{"formula": "Hf4N3", "sg": "C2/m", "case": "-3% biaxial strain in the (001) plane", "xc": "HSE06", "calculated E_g [eV]": 0.00}
{"formula": "cubic perovskite rubidium calcium hydride", "case": "+1.6% biaxial strain in the (001) plane", "xc": "GW (G0W0 from PBE)", "calculated E_g [eV]": 5.80}